| Formula | Space group | System | Theory | Remark | Result |
|---|---|---|---|---|---|
| gaseous WCl3Br⁻ | - | quartet, anion of: bromotrichlorotungsten | ωB97X-D3(BJ) | - | Hirshfeld charge on the W atom 0.24 e; Hirshfeld charge on each Cl atom -0.31 e; Hirshfeld charge on the Br atom -0.32 e; Hirshfeld spin population on the W atom 2.44; Hirshfeld spin population on each Cl atom 0.14; Hirshfeld spin population on the Br atom 0.14 |
| amorphous SiO₂ with 4.1 OH per 100 Å² of surface | - | reaction O-H* + Ru(cymene)(chd) → O-Ru(chd)(cymene·H)* (Ru(cymene)(chd) = (1,3-cyclohexadiene)(p-cymene)ruthenium), 1.45 nm² of surface per supercell | optB88-vdW//r2SCAN+rVV10 | not checked against measurements; one patch of a glass that a learned potential made; the reference surface relaxed to a lower form; the slab has a lower form | reaction energy (from the separated reactants to the adsorbed products, with the surface annealed) -1.27 eV |
| Zr(NEtMe)4 adsorbed on TiN(111), with a full layer of O in the places of the next N | - | 0.68 intact molecules per nm² | vdW-DF2 | not checked against measurements; an idealized termination; a bond of the surface opens | adsorption energy (negative if bound) -2.45 eV |
| alpha-titanium | - | point defect Ni_Ti | PBEsol | this method missed its lab check | change in formation energy at a hydrostatic volume change of -1.5% -92 meV; change in formation energy at a hydrostatic volume change of +1.5% 89 meV; change in formation energy at -2% biaxial strain in the (001) plane -138 meV; change in formation energy at +2% biaxial strain in the (001) plane 82 meV; change in formation energy at -1% strain under uniaxial stress along [100] -20 meV; change in formation energy at +1% strain under uniaxial stress along [100] 14 meV |
| bare Mo(110) | - | reaction Ru(tmm)(CO)3 → C7H5O3Ru* + H* (by C-H scission; Ru(tmm)(CO)3 = tricarbonyl(trimethylenemethane)ruthenium) at a full inhibitor layer of butanethiol (bound by BuSH → C4H9S* + ½ H2; 5.9 per nm²), 1.54 nm² cell | rev-vdW-DF2//r2SCAN+rVV10 | not checked against measurements; from a constrained structure, not a true saddle; the inhibitors move aside, over an unknown barrier | transition-state energy (relative to the separated reactants) 3.67 eV; activation barrier (from the adsorbed state) 3.96 eV; shift of the transition-state energy by the inhibitor (inhibited less uninhibited surface, each at its best site) 8.28 eV |
| fluorinated wurtzite ZnO(10-10), with 11.9 F per nm² | - | O atom (in ClMoO2; bonded to Mo, and to Zn of the surface) of reacted MoO2Cl2 (split into ClMoO2 (on F, O and Zn) and Cl (on Zn)), areal coverage of 0.75 per square nanometer | HSE06 ΔSCF on r2SCAN+rVV10 geometries | its lab check passed, but had no case like this; the surface is metastable, as it has a lower form; other products may be lower; less sure, as electrons probably drifted into a level that the hole pulls down | core-level O 1s binding energy (from the vacuum level of the adsorbate-free surface, calibrated to one measured line) 538.01 eV; core-level O 1s binding-energy shift (relative to the substrate's own line) 0.76 eV |
| cubic tantalum(IV) carbide | No. 225 | randomly placed B atoms on C sites, c = 12.0/100 per lattice site, or 24% relative to C sites only | PBEsol | - | typical distance from B to the nearest B 3.16 Å; typical distance from B to the nearest C 3.15 Å; typical distance from B to the nearest Ta 2.24 Å; typical distance from C to the nearest C 3.14 Å; typical distance from C to the nearest Ta 2.22 Å; typical distance from Ta to the nearest Ta 3.13 Å |
| monoclinic gallium sesquioxide | - | point defect Fe_Ga, octahedral Ga site, charge +2, 3 unpaired electrons, no free-carrier scattering, 1e20 defects/cm³, averaged over directions | PBEsol (partly with r2SCAN force constants) + T-matrix and Boltzmann transport | the same calculation in r2SCAN missed its lab check on dopants that give free carriers; the defect's scattering is probably a little low; leaves out scattering by the defect's spin or reorientation; the change in the bonds probably reaches beyond the atoms calculated; probably a little high, from the phonon mesh; sensitive to a small gap between the defect's levels | reduction of the lattice thermal conductivity at 300 K 13 %; added thermal resistivity at 300 K 8.6 m K/kW |
| antipolar orthorhombic (Pbca) Hf0.5Zr0.5O2 with Ti on 6.25% of the cation sites | - | clamped to the polar phase's (001) plane at -2% biaxial strain, in its own lowest orientation, one quasi-random Hf15Zr15Ti2O64 cell | PBEsol | not checked against measurements | energy relative to the polar Pca21 film -37.0 meV per formula unit |
| the aqueous equilibrium [Ni(C2H4NO2)(H2O)4]⁺ + C2H4NO2⁻ ⇌ [Ni(C2H4NO2)2(H2O)2] + 2 H2O | - | ligand, in any protonation state: glycinate | PBE0-D3(BJ)/SMD//B3LYP-D4 with 12 explicit outer waters | the same calculation in ωB97M-V/SMD missed its lab check; the method's mean absolute error on like measurements is 2.2 log units | log10 of the binding constant at 25 °C 4.7 |
| RhCp(CO)2 adsorbed on Rh(111) precovered with 1.9 (Cp) per nm² | - | slab area 1.57 × 10⁻¹⁴ cm² per cell | optB88-vdW//rev-vdW-DF2 | the same calculation in rev-vdW-DF2 missed its lab check on clean surfaces | adsorption energy (negative if bound) -3.23 eV |
| gas-phase electron-impact dissociative ionization e + Mg(OH)₂ → Mg(OH)⁺ + OH + 2e | - | - | r2SCAN-D4//ωB97X-D3(BJ) | not checked against measurements | thermochemical threshold energy at 0 K 11.95 eV |
| gas-phase DEA channel SnF(NH₂) + e⁻ → SnF⁻ + NH₂ | - | - | r2SCAN-D4//ωB97X-D3(BJ) | not checked against measurements | thermochemical threshold energy at 0 K 2.01 eV |
| Si on Hf's site in a stack of monoclinic HfO2(010) between W(110) electrodes with 5.6 more O per nm² | - | 2.0 Å from the electrode's outer plane at interface 1, at a site bonded to 6 O, 9.4×10¹³ per cm² | LAK | one site in one model; includes another atom's leaving its site | number of Bader electrons that the electrode gains from the defect -0.54; Bader charge of the Si atom 2.28 e |
| a-InGaZnO₄ | - | Zn atom (bonded to 3 O; to 4 O without the defect; 2.10 Å from the defect) at an O vacancy (charge 0; the missing O was bonded to 2 Ga and 1 Zn; nearest metals In at 2.1 Å, Zn at 2.1 Å, Ga at 2.2 Å, Ga at 2.9 Å and In at 3.2 Å) | r2SCAN | not checked against measurements; a learned potential made the glass; with the core hole its sign may differ | initial-state Zn 1s binding-energy shift (relative to its element's mean in the defect-free film) 0.33 eV; initial-state Zn 1s binding-energy shift (relative to the same atom without the defect) 0.86 eV |
| Ge-for-Ta substitution in amorphous Ta₄N₅ | - | site-averaged | RPBE on r2SCAN geometries | not checked against measurements; a learned potential made the glass; sites were chosen for an easy hop of the host's atom | binding energy to a neighbouring Ta vacancy (positive if they attract) 0.05 eV; barrier to hop into a neighbouring Ta vacancy 0.85 eV; activation energy of the vacancy hop relative to Ta's own (barrier difference less binding) -0.34 eV |
| (Ca, Ti)-codoped w-Al₀.₆₇Sc₀.₃₃N with Ca on 2.08% and Ti on 2.08% of cation sites | - | σ = 0, single SQS configuration, Al₃₀Sc₁₆TiCaN₄₈ | PBEsol | - | longitudinal sound speed along c at open circuit 8.30 km/s |
| neutral aqueous hydrolysis of Si(NH₂)₃–NHCH₃ (a cluster mimicking SiCN) at the Si–N bond | - | microsolvated by 3 additional waters, in pure water, associative channel | LC-ωPBE-D3(BJ)/SMD//B3LYP-D4 | this method missed its lab check; the change with temperature is unreliable; ωB97M-V's Si-N barriers are far below those from measured etch rates | log10 of the Eyring rate per bond in s⁻¹ (80 °C, in pure water) 2.6; log10 of the Eyring rate per bond in s⁻¹ (160 °C, in pure water) 3.0 |
| gas-phase reaction AlH3(NEtMe2) + NH3 → AlH2(NH2)(NEtMe2) + H2 | - | - | r2SCAN-D4//PBE0-D3(BJ) | not checked against measurements | reaction enthalpy at 298 K -68.6 kJ/mol |
| magnesium monoxide | - | point defect N_O, charge 0, spin 1/2, about D3d symmetry, nucleus: O with 6 Mg at 2.10 Å, 5.94 Å from the atom with the most spin, mean of 6 alike | HSE06 | - | principal ¹⁷O hyperfine value (smallest in size) -0.01 MHz; principal ¹⁷O hyperfine value (middle in size) 0.02 MHz; principal ¹⁷O hyperfine value (largest in size) -0.68 MHz; core-polarization part of the isotropic ¹⁷O hyperfine coupling 0.15 MHz |
| hydroxylated monoclinic HfO2(-111), with 2.3 terminal OH and 2.3 bridging OH per nm² | - | surface O atom (bonded to Hf, and to Hf of the adsorbate; accepting an H bond from O; level with the adsorbate-free surface's top heavy atom) beside the adsorbed product of the step O-Hf(NMe2)3* + O3 → O-Hf(NMe2)2(NMeCH2-OOOH)* (earlier: Hf(NMe2)4 binds at O-H and loses NMe2 as HNMe2), coverage 0.76 per nm² | HSE06 ΔSCF on r2SCAN+rVV10 geometries | its lab check passed, but had no case like this; the product may have lower forms | core-level O 1s binding energy (from the vacuum level of the adsorbate-free surface, calibrated to one measured line) 534.74 eV; core-level O 1s binding-energy shift (relative to the substrate's own line) -0.46 eV |
| aluminium nitride | - | point defect As_N, q = +1, S = 1/2, n_def = 1 × 10²⁰ cm⁻³, no scattering by free electrons or holes | PBEsol (partly with r2SCAN force constants) + T-matrix and Boltzmann transport | the same calculation in r2SCAN missed its lab check on dopants that give free carriers; the defect's scattering is probably a little low; leaves out scattering by the defect's spin or reorientation; from a small supercell, whose images affect the defect strongly; sensitive to a small gap between the defect's levels | lattice thermal conductivity at 300 K (perpendicular to c) 82.5 W/(m K); lattice thermal conductivity at 300 K (along c) 85.3 W/(m K) |
| monoclinic zirconium(IV) oxide | - | Nb_Zr-Si_Zr, charge -1, C1 symmetry, local vibrational mode: the 2nd highest of 2, mainly a stretch of O-Si | r2SCAN | its lab check passed, but had no case like this | harmonic wavenumber 863 cm-1; harmonic wavenumber (³⁰Si in place of ²⁸Si at the defect's Si) 856 cm-1; harmonic wavenumber (¹⁸O in place of ¹⁶O at an O 1.65 Å from the defect's Si) 835 cm-1 |
| tetragonal tungsten silicide | No. 139 | C11b crystal, pulled along [001], hydrostatic confining pressure held at 4 GPa, other stresses relaxed, stress and strain exclude the hydrostatic preload | r2SCAN | past the first instability in r2SCAN | transverse strain (along [100], at 10% tensile strain) -1.7 %; transverse strain (along [100], at 12.5% tensile strain) -2.1 %; transverse strain (along [100], at 15% tensile strain) -2.5 %; transverse strain (along [100], at 17.5% tensile strain) -2.8 %; transverse strain (along [100], at 20% tensile strain) -3.1 %; transverse strain (along [100], at 22.5% tensile strain) -3.5 % |